Computed values

When an O atom (bonded to 1 In, 1 Ga and 1 Zn; 2.75 Å from the defect) at interstitial H (charge -1; as a hydroxyl; nearest metals Zn at 2.2 Å, In at 2.6 Å, Ga at 2.6 Å, In at 2.7 Å and In at 2.8 Å) in amorphous InGaZnO4 quenched at 3 K/ps is calculated with HSE06 on r2SCAN geometries (remark: such values missed their lab check; a learned potential made the glass; metals trap two of the electrons, and in HSE06 such forms are almost never as stable as charge +1; includes a lasting rearrangement of the glass), the electric quadrupole coupling constant C_Q of the O-17 nucleus is 4.30 MHz.

We ran r²SCAN on a Zr-for-Al substitution in AlN (total magnetization (μB): 0 for q = +1, 1 for q = 0) (remark: such barriers missed their lab check, and real ones can be far lower) and found that its nonradiative electron capture barrier in the Marcus approximation, charge state +1 before capture is 0.00 eV.

When Ti on a lattice site in cubic diamond (C) (most stable configuration of each charge state) is calculated with HSE06 (remark: a doubtful electronic state), the (+1/0) charge transition level above the VBM at -1.5% hydrostatic volume change is 0.038 eV, the (+1/0) charge transition level above the VBM at +1.5% hydrostatic volume change is 0.039 eV and the CTL (+1/0) from the valence band edge at +1% strain, [110] uniaxial loading, most favourable orientation is 0.010 eV.

When cyclo[C(CHCH2)CHCHCHCHCH] adsorbed on Mo(110) is calculated with detailed balance with unit sticking on RPBE//rev-vdW-DF2 (remark: the same calculation in rev-vdW-DF2 missed its lab check on binding energies), the base-10 logarithm of the desorption rate constant in s⁻¹ at 200 °C is -0.9, the base-10 logarithm of the desorption rate constant in s⁻¹ at 300 °C is 2.7 and the base-10 logarithm of the desorption rate constant in s⁻¹ at 400 °C is 5.2.

When a 5-atom rhodium nucleus on the clean ZrN(100) surface (most stable isomer lying flat on the surface) is calculated with r2SCAN+rVV10, the min. d(Rh–Rh), intracluster is 2.87 Å, the closest contact with a surface N atom is 1.97 Å, the net Bader charge of the cluster is -2.73 e, the net Hirshfeld spin moment of the cluster is 0.8 μB and the cluster–support adhesion energy, E_adh (gas-phase cluster fixed in the adsorbed geometry as reference, positive for binding) is 18.10 eV.

We ran r2SCAN+rVV10 on single Ni atom on suspended pristine single-layer 1H-MoS2, 4% biaxial tension applied (adsorbed state, relaxed) and found that its Bader charge of Ni is 0.42 e, its atomic moment of nickel by Hirshfeld analysis is 0.00 μB, its total magnetisation is 0 μB, its d_min(Ni–S) is 2.13 Å and its d_min(Ni–Mo) is 2.48 Å.

When a Cl atom (bonded to Hf; accepting an H bond from O; one of 4 alike) of intact adsorbed HfCl4 on hydroxylated α-Al2O3(0001) surface with 15.3 bridging OH groups per nm² (coverage 0.73 × 10¹⁴ cm⁻²) is calculated with r2SCAN ΔSCF on r2SCAN+rVV10 geometries (remark: its lab check passed, but had no case like this), the Cl 2p3/2 core ionization energy (relative to the vacuum level of the surface with no adsorbate, calibrated using one experimental peak) is 202.12 eV.

We ran r2SCAN+rVV10 on a single W adatom on Ru(0001) under 1.5% of biaxial tension and found that its shortest distance to an Ru atom at the most stable adsorption site is 2.33 Å, its adatom z coordinate at its ground-state site, with the clean surface's topmost atom at z = 0 is 1.68 Å, its Bader partial charge at the energetically preferred site is 0.51 e, its adatom spin moment magnitude (Hirshfeld) at the preferred adsorption site is 0.00 μB and its energy in the hcp hollow less that in the fcc hollow is -0.493 eV.

When a Pca2_1 HfO2 (110) slab in vacuum (8 cation layers) (polar along c, each face carrying 1 HF per 36 Å² surface cell) is calculated with r2SCAN+rVV10 (remark: not checked against measurements), the polar displacement in the middle of the film as a fraction of the bulk value, along the bulk displacement direction is 92 %, the in-plane cation–anion polar displacement magnitude δ_∥ at the film center is 0.263 Å and the magnitude of the cation off-centring relative to the anions, perpendicular to the surface, at the centre of the film is 0.000 Å.

We ran r²SCAN on Cu interstitial in a-Ni50Ta50 (inserted into the largest voids, then relaxed, average over sites) (remark: not checked against measurements; a learned potential made the glass; other atoms move most in some hops) and found that its solution energy at the transition state of the lowest-barrier hop (bulk Cu reference) is 2.30 eV.

When interstitial Ar in TiN [Fm-3m] (most stable site, Ar takes a site of N and pushes that atom out, Ar next to 6 N and 6 Ti, host N displaced off the lattice sites) is calculated with r²SCAN, the d_min(Ar-N) is 2.31 Å, the d_min(Ar-Ti) is 2.33 Å and the off-center displacement of Ar from the vacancy at the nearest ideal N site is 0.22 Å.

We ran r2SCAN+rVV10 with PBEsol's Born charges and ε∞ on anatase TiO2 with 1 Lu for Ti and 1 interstitial H in 8 formula units (lowest arrangement found, stress-free, space group Cm, the ideal anatase cell's axes a ≤ b, single domain at 0 K and fixed strain) (remark: this method missed its lab check; the cell is polar, so this may be a frozen ferroelectric's response) and found that its average static permittivity ⟨ε_s⟩ is 47.9, its ε_s along a is 45.4, its ε_b(0) is 75.1 and its static relative permittivity along the c axis is 23.3.

When the inelastic electron–SnH2Br collision yielding the anion Br⁻ and a SnH2⁺ cation made of loosely bound fragments in the gas phase is calculated with B2GP-PLYP-D3(BJ)//ωB97X-D3(BJ) (remark: not checked against measurements), the thermodynamic threshold energy at 0 K is 6.70 eV.

We ran r2SCAN+rVV10 on the reaction O-H* + Hf(MeCp)2Me(OMe) → O-Hf(MeCp)2(OMe)* + CH4 (Hf(MeCp)2Me(OMe) = methoxo(methyl)bis(methylcyclopentadienyl)hafnium) on a-SiO2 (4.1 OH/nm²) (slab cell with a surface area of 1.45 nm²) (remark: this method missed its lab check on barriers; a lower path may exist; one patch of a glass that a learned potential made; the reference surface relaxed to a lower form; the slab has a lower form) and found that its activation barrier relative to the adsorbed state is 0.81 eV and its apparent barrier (transition state vs. separated reactants) is -0.73 eV.

We ran optB88-vdW on rev-vdW-DF2 geometries on an ordered monolayer of the thiol C12H26S (R-SH → RS* + ½ H2, R = dodecyl) on bare W(110) surface (remark: this kind of calculation missed its lab check) and found that its energetically most favorable coverage on a per-molecule basis (out of 3.54, 4.04 and 4.72) is 4.72 molecules/nm².

We ran LC-ωPBE-D3(BJ)/SMD//B3LYP-D4 on the aqueous cleavage of the B-O bond of B(OH)2-OSi(OH)3 (a cluster model of borosilicate glass) by HF with acetic acid (3 additional explicit water molecules, 1 M preassociated etchant, associative pathway) (remark: this method missed its lab check) and found that its fourth transition-state free energy with respect to infinitely separated reactants (boron–oxygen bond cleavage, 25 °C) is 40.4 kJ mol⁻¹ and its Gibbs free energy change from the separated reactants to the product complex at 25 °C is 22.9 kJ mol⁻¹.

We ran RPBE + defect scattering theory on C on Co's site in CoSi2 [Fm-3m] (remark: not checked against measurements) and found that its Δρ_0/c in the dilute limit is 11.5 μΩ cm per at.%.

We ran r2SCAN+rVV10 on wurtzite Al0.67Sc0.33N with La on 8.33% of the cation sites ((0001) film at -3% biaxial strain, one quasi-random Al28Sc16La4N48 cell) (remark: not checked against measurements) and found that its unit-cell parameter a is 3.229 Å and its cell length c is 5.261 Å.

When Cu [Fm-3m] (in shear on (111) along [-1-12], other stresses relaxed) is calculated with r²SCAN (remark: past the first instability in r2SCAN), the normal strain ε_n across the shear plane at γ = 14% is 1.5 %, the normal strain ε_n across the shear plane at γ = 17.5% is 2.5 %, the normal strain ε_n across the shear plane at γ = 21% is 3.7 %, the normal strain ε_n across the shear plane at γ = 24.5% is 5.1 %, the normal strain ε_n across the shear plane at γ = 28% is 6.5 % and the normal strain ε_n across the shear plane at γ = 31.5% is 8.0 %.

When the reaction Mg(C5H5)2(g) + H* → MgC5H5* + C5H6(g) (exchange with a surface group; the molecule's C atom bonds to the surface group's H atom, and the rest of the molecule stays on the surface) at a surface Ga atom on hydrogen-covered Al0.25Ga0.75N(0001) (H coverage of 3/4 monolayer, surface supercell of 1.04 nm²) is calculated with r2SCAN+rVV10 (remark: not checked against measurements; a higher saddle may lie on the way; a lower path may exist; one random arrangement of the alloy; other bonds change too), the energetic span δE, max(E_j − E_i) with state j after state i, desorption included is 1.77 eV.

We ran harmonic transition-state theory on r2SCAN+rVV10//rev-vdW-DF2 on splitting of CHNC(CH3)NC* into co-products CH3C(N)NC* and CH* on the (111) face of iridium (remark: the same calculation in rev-vdW-DF2 missed its lab check on barriers) and found that its base-10 logarithm of the forward reaction rate constant in s⁻¹ at 200 °C is -2.4, its base-10 logarithm of the forward reaction rate constant in s⁻¹ at 300 °C is 0.4, its base-10 logarithm of the forward reaction rate constant in s⁻¹ at 400 °C is 2.4 and its log10 of the reverse reaction rate per site in s⁻¹ at unit coverages and 300 °C is -0.4.

We ran HSE06 on r2SCAN+rVV10 geometries on a periodic stack of TiO2 and ZrO2 (001) layers sharing one rutile lattice (1 and 3 cation planes in turn, stress-free, space group Cmmm) (remark: not checked against measurements) and found that its calculated energy gap is 4.28 eV.

When an ordered monolayer of the thiol C11H24S (R-SH → RS* + ½ H2, R = undecyl) on bare Au(111) surface (molecular coverage 3.92 nm⁻², 2 per periodic cell) is calculated with rev-vdW-DF2 (remark: this kind of calculation missed its lab check; without the metal adatoms that real thiolates bind; without the herringbone reconstruction), the ML thickness (top atom of uncoated substrate to top atom of film, leaving out H) is 11.8 Å.

When the reaction cyclo[CCHCHCHCHCHCHCH]* → CHCHCHCHCCHCHCH* on Al-terminated θ-CuAl2(001) is calculated with harmonic transition-state theory on optB88-vdW//rev-vdW-DF2 (remark: the same calculation in rev-vdW-DF2 missed its lab check on barriers; the surface itself rearranges), the base-10 logarithm of the forward reaction rate constant in s⁻¹ at 200 °C is 1.8, the base-10 logarithm of the forward reaction rate constant in s⁻¹ at 300 °C is 3.7, the base-10 logarithm of the forward reaction rate constant in s⁻¹ at 400 °C is 5.0 and the log10(k_−1/s⁻¹), reverse step, T = 300 °C is 0.5.